We ran PBEsol on Cu-for-Mo substitution at the (211) twin boundary in C11b MoSi2 (area per solute atom of 0.85 nm²) (remark: not checked against measurements) and found that its ΔE_seg for the lowest-energy segregation site, bulk MoSi2 substitutional reference (negative = attractive) is -0.97 eV.
We ran r²SCAN on C-for-Si substitution at the CSL interface of tetragonal MoSi2(110) and TiN(111) (Ti-terminated) (on the most strongly compressed Si site, 0.71 nm²/solute, 4:9 matched surface cells, rotated 0.1°, TiN strained by 0.9%/0.6%) (remark: not checked against measurements; an idealized interface, with no sites tried inside the TiN) and found that its energy change on moving the solute from a substitutional site in bulk MoSi2 to the segregation site is -1.57 eV.